Formula  Symmetry  Case  experiment  Theory  Remark  Result
cubic TiNi2Cd3 intermetallic  Fd-3m, No. 227  -  -  DFT (r2SCAN)  -  enthalpy of formation -0.21 eV per atom
monoclinic Rb2NaCa4CuI12  C2/m, No. 12  -  -  DFT (r2SCAN)  -  theoretical density 3.71 g/cm3; energy above the convex hull of competing phases 27 meV/atom; E_coh 3.11 eV per atom
orthorhombic sodium barium tin oxide (Na2Ba9Sn3O4)  Cmmm, No. 65  -  -  r²SCAN+rVV10  -  enthalpy of formation -1.62 eV per atom
rhombohedral Ba4N2Cl  R-3m, No. 166  -  -  r²SCAN+rVV10  -  magnetic moment 0.00 μB per atom
Zr4Mo3C2N2  I4/mmm  -  -  DFT (r2SCAN)  -  theoretical density 7.85 g/cm3; energy above the convex hull of competing phases 58 meV/atom; E_coh 6.92 eV per atom; DOS at the Fermi level 0.31 per eV per atom
orthorhombic Ac4TeSeS4  Pmma, No. 51  -  -  r²SCAN+rVV10  -  magnetic moment 0.00 μB per atom
Ti3Co4Ga  R-3m  (01-15) surface  -  DFT (r2SCAN)  -  electron work function 3.76 eV
orthorhombic NaGeN  Pnma, No. 62  -  -  hybrid DFT (HSE06)  -  computed energy band gap 1.59 eV
trigonal barium tin telluride (BaSn2Te2)  P-3m1, No. 164  (11-21) surface  -  r²SCAN+rVV10  perhaps lowered by a distortion  surface formation energy 0.45 J/m²
triclinic AuSb3I12Br8Cl24  P-1, No. 2  -  -  rev-vdW-DF2  -  enthalpy of formation -0.40 eV per atom
tetragonal W2MoZn intermetallic  P4/nmm, No. 129  -  -  DFT (r2SCAN)  -  magnetic moment 0.00 μB per atom
α-ZnP2  P43212  -  density 3.51 g/cm³ (tetragonal)  r²SCAN+rVV10  -  theoretical density 3.62 g/cm3; energy above the convex hull of competing phases -107 meV/atom; E_coh 3.24 eV per atom
MgZnAs2  P212121  -  -  r²SCAN+rVV10  -  theoretical density 4.84 g/cm3; energy above the convex hull of competing phases 78 meV/atom; E_coh 2.78 eV per atom
orthorhombic rubidium tantalum molybdenum selenide (RbTaMoSe4)  Pmm2, No. 25  -  -  r²SCAN+rVV10  -  G-modulus 26 GPa; modulus of elasticity 66 GPa
triclinic niobium molybdenum selenide (NbMo6Se8)  P1, No. 1  -  -  DFT (PBEsol)  -  G-modulus 37 GPa; modulus of elasticity 94 GPa
tetragonal potassium nickel nitride (KNi20N4)  P4/mmm, No. 123  -  -  DFT (r2SCAN)  -  theoretical density 6.78 g/cm3; energy above the convex hull of competing phases 92 meV/atom; E_coh 4.46 eV per atom; DOS at the Fermi level 0.73 per eV per atom